{"formula": "pair of neutral Hf and Hg atoms in vacuum", "case": "for the lowest-energy unrestricted determinant found", "xc": "scalar-relativistic r²SCAN", "net number of unpaired spins at a separation of 1 Å": 4, "net number of unpaired spins at a separation of 1.1 Å": 4, "net number of unpaired spins at a separation of 1.2 Å": 4, "net number of unpaired spins at a separation of 1.3 Å": 4, "net number of unpaired spins at a separation of 1.4 Å": 4, "net number of unpaired spins at a separation of 1.5 Å": 4}